Simulation summary

crystal & system & theory & remark & total energy with respect to the rutile phase [meV per formula unit] \\
\hline
α-PbO2-type TiO2 with 4 Sb for Ti and 1 Ti vacancy in 16 formula units & most stable arrangement identified, cell fully relaxed at 0 GPa & HSE06 on r2SCAN+rVV10 geometries & the same calculation in r2SCAN+rVV10 missed its lab check; the rutile cell can't hold a distortion that may lower it; these methods wrongly put other TiO2 phases below rutile; the α-PbO2-type cell's phonons weren't tested & 30.5 \\
Ti-site co-substituted α-PbO$_{2}$-type TiO$_{2}$ (1 Zn + 1 W, 16-f.u. cell) & most stable arrangement identified, cell fully relaxed at 0 GPa & DFT-PBEsol & the same calculation in r2SCAN+rVV10 missed its lab check; these methods wrongly put other TiO2 phases below rutile; the α-PbO2-type cell's phonons weren't tested & -9.2 \\
anatase TiO$_{2}$ co-doped with 2 In and 1 W on Ti sites per 16 formula units & most stable arrangement identified, cell fully relaxed at 0 GPa & DFT-PBEsol & the same calculation in r2SCAN+rVV10 missed its lab check; the rutile cell can't hold a distortion that may lower it; these methods wrongly put other TiO2 phases below rutile & -26.4 \\
anatase TiO$_{2}$ co-doped with 1 B and 1 Ta on Ti sites per 16 formula units & most stable arrangement identified, cell fully relaxed at 0 GPa & DFT-PBEsol & the same calculation in r2SCAN+rVV10 missed its lab check; the rutile cell can't hold a distortion that may lower it; these methods wrongly put other TiO2 phases below rutile & -37.7 \\